Simulation summary

Calculations on 6-layer WS2 in the AbA CaC AbA BcB CaC AbA stacking sequence (stacking listed bottom to top, anions in uppercase) with r2SCAN+rVV10 yield a lattice constant (fixed at the lone layer's) of 3.173 Å, an electrostatic potential step (vacuum above minus below) of -165.2 mV and an out-of-plane 2D polarization (positive upward) of -1.463 pC/m.